Compound & Case & Method & Remark & Result \\
\hline
monolayer WSe₂ with an adsorbed Cu_3 cluster & lowest-energy flat-lying configuration & r2SCAN+rVV10 & - & shortest Cu-Cu distance in the cluster 2.27 Å; shortest adsorbate–Se(surface) distance 2.32 Å; net Bader charge of the cluster 0.34 e; cluster net spin magnetic moment from Hirshfeld analysis 0.3 μB; adhesion energy relative to the free cluster frozen in its supported geometry (positive = bound) 1.92 eV \\
Cu_4/Si₀.₅Ge₀.₅(100)-(2×1) with each surface dimer atom capped by one H & energetically best mounded or standing shape & r2SCAN+rVV10 & an atom lies within the surface & shortest Cu-Cu distance in the cluster 2.34 Å; shortest adsorbate–H(surface) distance 1.68 Å; net Bader charge of the cluster 0.10 e; cluster net spin magnetic moment from Hirshfeld analysis 0.0 μB; adhesion energy relative to the free cluster frozen in its supported geometry (positive = bound) 4.68 eV \\
Cu_6/Si(100)-(2×1) with each dimer capped by one NH₂ and one H, all NH₂ groups lying along one side of the row & energetically best mounded or standing shape & r2SCAN+rVV10 & an atom lies within the surface & shortest Cu-Cu distance in the cluster 2.32 Å; shortest adsorbate–H(surface) distance 1.69 Å; net Bader charge of the cluster -0.01 e; cluster net spin magnetic moment from Hirshfeld analysis 0.0 μB; adhesion energy relative to the free cluster frozen in its supported geometry (positive = bound) 6.96 eV \\
Cu_6 on the α-cristobalite SiO₂(101) surface, surface F concentration 4.9 nm⁻² & lowest-energy flat-lying configuration & r2SCAN+rVV10 & - & shortest Cu-Cu distance in the cluster 2.31 Å; shortest adsorbate–F(surface) distance 2.38 Å; net Bader charge of the cluster 0.16 e; cluster net spin magnetic moment from Hirshfeld analysis 0.0 μB; adhesion energy relative to the free cluster frozen in its supported geometry (positive = bound) 0.77 eV \\